compound  space group  case  theory  remark  result
Li4Sr3Mg2Sb2S4  P-3m1, #164  -  r²SCAN+rVV10  -  bulk modulus B0 43 GPa
Li4MgO3  R-3m, #166  -  r²SCAN  -  calculated density 2.53 g/cm3; decomposition energy ΔEd (compound minus competing phases) 25 meV per atom; crystal binding energy relative to isolated atoms 4.27 eV atom⁻¹
MgAl2Ta2WN6  Cmcm  (311) surface  r²SCAN  may be polar  surface energy 2.78 J m⁻²
Na2Pb2TeSe2  R-3m  -  r²SCAN+rVV10  -  net spin moment 0.00 μB per atom
RbAlTiO4  P2_1/m, #11  -  r²SCAN+rVV10  -  net spin moment 0.00 μB per atom
Pb3Ru3O10  P23, #195  -  r²SCAN  -  volume per atom 13.2 Å³ per atom
Ta48ReSi15  P1, #1  -  r²SCAN  -  net spin moment 0.00 μB per atom
Zn8Be4Sn5Si7N24  P1  -  r²SCAN  -  volume per atom 10.8 Å³ per atom
TiW2O6  P4_2/mnm, #136  -  r²SCAN  -  bulk modulus B0 282 GPa
SrGa2Si2O8  P2_1/c, #14  -  r²SCAN  -  shear modulus μ 35 GPa; tensile modulus 92 GPa
Pd2Cu8AgAu13  Cmmm, #65  (112) slab  r²SCAN  -  surface energy 1.13 J m⁻²
Ca3Sn2Se2S3  I4/mmm, #139  -  r²SCAN+rVV10  -  volume per atom 24.7 Å³ per atom
NaNpO4  C2/m, #12  -  r²SCAN  -  calculated density 6.23 g/cm3; crystal binding energy relative to isolated atoms 5.34 eV atom⁻¹
Rb2VSe3  Cmcm, #63  -  HSE06  -  computed bandgap 1.36 eV
Cd(NH3)2F2  C2, #5  -  HSE06  -  computed bandgap 5.30 eV
CoNi5RuPt5  Pmmm, #47  -  r²SCAN  -  site magnetic moment (max.) 2.24 μB; saturation magnetic polarisation Js 0.78 T; abs((N_↑ − N_↓)/(N_↑ + N_↓)) at EF 62 %; min(E_non-FM) − EFM 44 meV per magnetic atom